According to r2SCAN, rhombohedral SnBe2O4 in R-3 has a calculated bandgap energy of 3.14 eV.
According to G0W0 with spin-orbit coupling, monoclinic Be3ZnCd4S8 in C2 has a calculated bandgap energy of 3.64 eV.